DFT results

| Crystal | Space group | System | Functional | Calculated band gap [eV] |
|---|---|---|---|---|
| Cs2CaClI3(100) slab | Immm | 10.7 Å thick | HISS | 4.98 |
| VMoAs4(010) slab | Cm | 8.2 Å thick | DFT (PBEsol) | 0.00 |
| TeP2O6F2 | P-3 | - | HSE06+D3 | 5.14 |
| TaNb3Ni2Si4 | Cm | - | BLYP | 0.00 |
| TlHfSe2Cl | P21/m | - | HSE12 | 2.02 |
| Sc2SbSe | R-3m | - | DFT (PBEsol) | 0.00 |
| AuIn8 | I4/mmm | (110) surface, 13.9 Å film | DFT (PBEsol) | 0.00 |
| BaAlSiF(100) slab | P4/nmm | 8.4 Å thick | HSE06 hybrid DFT | 0.51 |